Crystal	Space group	Method	Calculated Eg (direct) [eV]
Ba2SbAs	P212121	r2SCAN meta-GGA	1.00